crystal; space group; theory; calculated band gap Eg [eV]
NbSTe; #10; HSE06+D3(BJ); 0.0
MoSi2-type PdTi2; #139; optB86b-vdW; 0.0